{"compound": "FeHfTe", "space_group": "F-43m, no. 216", "method": "r²SCAN+rVV10", "modulus of elasticity in shear [GPa]": 89, "elastic modulus [GPa]": 226}
{"compound": "Li2PO2N", "space_group": "Cmc21", "method": "r²SCAN", "bulk modulus [GPa]": 95}
{"compound": "Ca3Mg5F16", "space_group": "P2/c, no. 13", "method": "r²SCAN+rVV10", "ρ [g/cm³]": 3.24, "energy above the convex hull of competing phases [meV/atom]": 18, "atomisation energy per atom [eV/atom]": 5.26}
{"compound": "Ti5Fe2Ru8Sn2Si3", "space_group": "R-3m", "method": "r²SCAN+rVV10", "modulus of elasticity in shear [GPa]": 137, "elastic modulus [GPa]": 344}
{"compound": "Ge3I4Br2", "space_group": "Fdd2, no. 43", "method": "HSE", "calculated electronic band gap [eV]": 2.74}
{"compound": "Hf3Ti3Ru8Sn2", "space_group": "Pm-3m, no. 221", "method": "r²SCAN+rVV10", "ρ [g/cm³]": 11.46, "energy above the convex hull of competing phases [meV/atom]": 39, "atomisation energy per atom [eV/atom]": 6.69, "D(E_F) [per eV per atom]": 0.09}
{"compound": "La3SmInSbAs3", "space_group": "P4/nmm, no. 129", "method": "r²SCAN", "remark": "4f levels left out", "calculated electronic band gap [eV]": 0.00}
{"compound": "Cd2Si3Se8", "space_group": "P-4, no. 81", "method": "r²SCAN", "ΔH_f [eV/atom]": -0.57}
{"compound": "Cs2TcO3F3", "space_group": "P63mc", "method": "r²SCAN+rVV10", "ρ [g/cm³]": 4.57, "atomisation energy per atom [eV/atom]": 4.52}
{"compound": "K3Na5Ba4O8", "space_group": "P-3m1, no. 164", "method": "HSE", "calculated minimum direct band gap [eV]": 3.71}
{"compound": "cupric oxide (CuO)", "space_group": "P-1, no. 2", "method": "r²SCAN+U+rVV10", "maximum on-site magnetic moment [μ_B]": 0.68, "magnetization [T]": 0.00, "energy of the lowest non-ferromagnetic order relative to the ferromagnetic state [meV per magnetic atom]": -63.3, "lab value": "CuO (phase not stated): ordered moment = 0.68 μB (for Cu, very low temperature)"}
{"compound": "Ca15PoS14", "space_group": "Immm, no. 71", "method": "r²SCANh", "cell volume per atom [A^3/atom]": 23.8}
{"compound": "Cd4(SH)S3Cl", "space_group": "P21/m", "system": "(001) surface", "method": "HSE06, as a correction to r²SCAN+rVV10", "HSE06 ionization potential of the most stable surface [eV]": 6.59, "EA (HSE06) [eV]": 3.95}
{"compound": "Zr2AlN MAX phase", "system": "compare: mixture", "method": "BEEF-vdW", "DFT formation energy E_form (BEEF-vdW) [eV/atom]": -1.056, "BEEF-vdW ensemble spread in E_form [eV/atom]": 0.131, "uncertainty in the energy above the competing-phase mixture [meV/atom]": 32, "proportion of ensemble members predicting it to be more stable than the competing-phase mixture [%]": 11}
{"compound": "Ni21Cd2In4SbN7", "space_group": "P4/mmm, no. 123", "method": "r²SCAN", "cell volume per atom [A^3/atom]": 11.3}
{"compound": "BaB8C2N6", "space_group": "Pnnm, no. 58", "method": "r²SCAN", "ρ [g/cm³]": 2.35, "energy above the convex hull of competing phases [meV/atom]": 43, "atomisation energy per atom [eV/atom]": 6.64}
{"compound": "Fe6Ge2B", "space_group": "P-62m, no. 189", "method": "r²SCAN", "modulus of elasticity in shear [GPa]": 86, "elastic modulus [GPa]": 222}
{"compound": "Hf2CAs2", "space_group": "P-3m1", "method": "r²SCAN", "net magnetization [μB per atom]": 0.00}
{"compound": "Co3Ir", "space_group": "P2/c, no. 13", "method": "r²SCAN", "ΔH_f [eV/atom]": 0.04}
{"compound": "Zr5TiMo12O47Se", "space_group": "Cm, no. 8", "method": "r²SCAN+rVV10", "ρ [g/cm³]": 4.00, "energy above the convex hull of competing phases [meV/atom]": 51, "atomisation energy per atom [eV/atom]": 6.16}
{"compound": "A15 Mo3Pt", "space_group": "Pm-3n", "system": "(321) surface", "method": "r²SCAN", "WF [eV]": 4.27}
{"compound": "CsK2LiBaMg3F12", "space_group": "Cmcm, no. 63", "method": "HSE", "calculated electronic band gap [eV]": 7.32}
{"compound": "Ni6GaTe8Br3", "space_group": "P-3m1, no. 164", "method": "r²SCAN+rVV10", "remark": "the magnetic order is undecided", "net magnetization [μB per atom]": 0.09}
{"compound": "cotunnite-type calcium fluoride", "method": "r²SCAN+rVV10", "bulk modulus [GPa]": 92, "lab value": "bulk modulus = 74 GPa (α-PbCl2 type, high-pressure phase, zero-pressure value from equation of state, bulk material)"}
{"compound": "B20 ruthenium monosilicide", "method": "r²SCAN", "bulk modulus [GPa]": 223}
{"compound": "Sn2GeS3", "space_group": "Pnma", "system": "(100) surface, against: TiO2", "method": "r²SCAN+rVV10", "ionization potential (semilocal DFT) [eV]": 4.36, "depth of the conduction band minimum below the vacuum level in semilocal DFT [eV]": 3.44}
{"compound": "CuMg3AlTe5", "space_group": "P21, no. 4", "method": "r²SCAN+rVV10", "net magnetization [μB per atom]": 0.00}
{"compound": "Cs2NdScTe4", "space_group": "Pmma, no. 51", "method": "HSE", "remark": "4f levels left out", "calculated minimum direct band gap [eV]": 1.77, "calculated band gap with SOC [eV]": 1.48}
{"compound": "Pb3GeO5", "space_group": "Pmc21, no. 26", "method": "r²SCAN", "ΔH_f [eV/atom]": -1.43}
{"compound": "BiFeO4", "space_group": "Pmc21, no. 26", "method": "r²SCAN+U", "calculated electronic band gap [eV]": 0.84}
{"compound": "LaCoSi3", "space_group": "I4mm, no. 107", "system": "(110) surface, no spin", "method": "r²SCAN", "surface formation energy [J m⁻²]": 1.35}
{"compound": "LiPt4Cu7", "space_group": "P2/m, no. 10", "method": "r²SCAN", "ΔH_f [eV/atom]": -0.19}